Compound, Case, Method, Remark, γ_surf [J m⁻²]
hexagonal PdTe(10-10), 3.6 Å thick film, WC, doubtful: it includes the strain energy of another functional's geometry, 0.5